Calculated properties

According to PBE, a free-standing 2D crystal of V2MoO8 (uniaxial ε = +1% along the shortest lattice translation) (remark: doubtful) has an electron affinity (EA) of 7.2 eV.
According to HSE06@PBE, a free-standing 2D crystal of MoSTe (strained -1% along both in-plane axes) (remark: doubtful) has an electron affinity (EA) of 3.0 eV.
At the revPBE level, a free-standing 2D crystal of Bi2P2SeS3Te2 (remark: doubtful) shows an electron affinity (EA) of 4.9 eV.
According to HSE06@PBE, a free-standing 2D crystal of HfZrO3Te (uniaxial Δa/a0 = +2% at fixed transverse dimensions, with a the shortest lattice vector) (remark: doubtful) has an electron affinity (EA) of 3.9 eV.
At the PBE level, a sheet of ZrSnN2Cl2 (+2% biaxial strain in its plane) shows an electron affinity (EA) of 5.7 eV.
According to PBE, a sheet of CaCl2 has an electron affinity (EA) of 2.5 eV.
At the PBEsol level, a free-standing 2D crystal of Sn3Ge5S4Se4 (strained +1% along both in-plane axes) (remark: doubtful) shows an electron affinity (EA) of 4.0 eV.
According to PBE, a free-standing 2D crystal of Ge2SSe (strained +0.5% along both in-plane axes) (remark: doubtful: it relaxed to a cell whose proportions differ from the given one's by over 8%) has an electron affinity (EA) of 3.2 eV.
According to PBEsol, a sheet of In5GaS6 (on the lattice of In5GaSe6) (remark: doubtful) has an electron affinity (EA) of 5.0 eV.
According to LDA, a free-standing 2D crystal of AlBSb2 has an electron affinity (EA) of 4.1 eV.
According to HSEsol, a free-standing 2D crystal of CrPCl (remark: doubtful) has an electron affinity (EA) of 5.3 eV.
According to PBE, a free-standing 2D crystal of Ga3TeSeS has an electron affinity (EA) of 3.6 eV.